DFT results

At the HSE12s level, YCuO3 (R-3c) ((0001)-plane biaxial strain: -0.8%) shows a calculated bandgap of 0.00 eV.